Computed values

| crystal | space group | method | ΔE_f [eV/atom] |
|---|---|---|---|
| orthorhombic LaYMn2Ru2P4 | #21 | MACE-MPA-0 (machine-learned potential) | -0.97 |